{"formula": "PtGe₃O₈(201)", "sg": "No. 113", "xc": "r2SCAN meta-GGA", "γ_surf [J m⁻²]": 1.4}
{"formula": "Mg₂Hf₃O₈(101̄0)", "sg": "No. 186", "xc": "r2SCAN meta-GGA", "γ_surf [J m⁻²]": 0.9}
{"formula": "Ag5Bi4Se4S5", "sg": "I4/mmm", "case": "(111) surface", "xc": "r²SCAN+rVV10", "γ_surf [J m⁻²]": 0.5}
{"formula": "Ta₂NbCo₃Si₃(010)", "sg": "No. 44", "case": "no spin", "xc": "r2SCAN meta-GGA", "remark": "may be polar", "γ_surf [J m⁻²]": 3.0}
{"formula": "Sr₉Lu₃ScGa₂O₁₈(101̄1)", "sg": "No. 165", "xc": "r2SCAN meta-GGA", "γ_surf [J m⁻²]": 1.3}
{"formula": "Zn₂Ge₃Ta₂O₁₃(100)", "sg": "No. 2", "xc": "r2SCAN meta-GGA", "γ_surf [J m⁻²]": 1.1}
{"formula": "Cd₃(BO₃)₂(0001)", "sg": "No. 167", "xc": "r2SCAN meta-GGA", "γ_surf [J m⁻²]": 0.5}
{"formula": "CaHf31C16N16", "sg": "Cm", "case": "(001) surface", "xc": "r2SCAN meta-GGA", "γ_surf [J m⁻²]": 1.6}
{"formula": "TiS₂(0001)", "sg": "No. 166", "xc": "r²SCAN+rVV10", "γ_surf [J m⁻²]": 0.1}
{"formula": "MgSe(112̄8)", "sg": "No. 194", "xc": "r2SCAN meta-GGA", "γ_surf [J m⁻²]": 0.6}
{"formula": "TiTaB₃(170)", "sg": "No. 63", "xc": "DFT (PBEsol)", "γ_surf [J m⁻²]": 3.5}
{"formula": "La₂PN(213̄4)", "sg": "No. 166", "xc": "r2SCAN meta-GGA", "γ_surf [J m⁻²]": 0.7}
{"formula": "hR24-WB₃(112̄3)", "xc": "r2SCAN meta-GGA", "γ_surf [J m⁻²]": 3.0}
{"formula": "InPF6", "sg": "R-3", "case": "(11-20) surface", "xc": "r2SCAN meta-GGA", "γ_surf [J m⁻²]": 0.1}
{"formula": "Na₄Li₃Ba₈AgTe₈F₈(113)", "sg": "No. 111", "xc": "r²SCAN+rVV10", "γ_surf [J m⁻²]": 0.6}
{"formula": "Rb₃Cu₃W₂S₇(100)", "sg": "No. 4", "xc": "r2SCAN meta-GGA", "γ_surf [J m⁻²]": 0.0}
{"formula": "Ac₃AsS₃(134̄1)", "sg": "No. 161", "xc": "r2SCAN meta-GGA", "γ_surf [J m⁻²]": 0.9}
{"formula": "La₂ON(110)", "sg": "No. 123", "xc": "r2SCAN meta-GGA", "γ_surf [J m⁻²]": 0.8}
{"formula": "Fe₁₅Rh₈B₆(110)", "sg": "No. 225", "xc": "r2SCAN meta-GGA", "γ_surf [J m⁻²]": 2.4}
{"formula": "ScTiCo2Si2", "sg": "P21/m", "case": "(10-1) surface", "xc": "r2SCAN meta-GGA", "γ_surf [J m⁻²]": 1.9}
{"formula": "Cu₁₂Al(321)", "sg": "No. 204", "xc": "r2SCAN meta-GGA", "γ_surf [J m⁻²]": 1.6}
{"formula": "AgSc₃₁Se₃₂S₁₆(131)", "sg": "No. 12", "xc": "r2SCAN meta-GGA", "γ_surf [J m⁻²]": 0.5}
{"formula": "Th2SiC", "sg": "R-3m", "case": "(10-11) surface", "xc": "r²SCAN+rVV10", "γ_surf [J m⁻²]": 1.3}
{"formula": "Sc₂CoRu(311)", "sg": "No. 225", "xc": "r2SCAN meta-GGA", "γ_surf [J m⁻²]": 1.9}